tetragonal barium dioxide by DFT-r2SCAN → 1D RMS atomic displacement (O, 0 K) 6.8 pm, 1D RMS atomic displacement (O, 300 K) 11.2 pm, 1D RMS atomic displacement (Ba, 0 K) 3.7 pm, 1D RMS atomic displacement (Ba, 300 K) 9.1 pm
beta-indium(II) selenide by DFT-r2SCAN → 1D RMS atomic displacement (Se, 0 K) 4.5 pm, 1D RMS atomic displacement (Se, 300 K) 12.0 pm, 1D RMS atomic displacement (In, 0 K) 4.3 pm, 1D RMS atomic displacement (In, 300 K) 12.5 pm
LiAlP2S6 (space group C2/c) by DFT-r2SCAN → 1D RMS atomic displacement (S, 0 K) 5.5 pm, 1D RMS atomic displacement (S, 300 K) 11.2 pm
ordered GaAs0.25P0.75 (space group P-43m) by DFT-r2SCAN → 1D RMS atomic displacement (P, 0 K) 4.6 pm, 1D RMS atomic displacement (P, 300 K) 7.8 pm, 1D RMS atomic displacement (Ga, 0 K) 4.2 pm, 1D RMS atomic displacement (Ga, 300 K) 8.4 pm, 1D RMS atomic displacement (As, 0 K) 3.9 pm, 1D RMS atomic displacement (As, 300 K) 7.8 pm